{"compound": "Hf6CN5", "space_group": "C2/m", "system": "dilute Ba solute", "method": "r²SCAN", "E_sol(Ba_Hf) [eV]": 3.66, "Hf-site substitutional solution enthalpy of Ba at solute saturation [eV]": 4.37, "misfit volume of substitutional barium on the hafnium sublattice [Å³]": 15.1}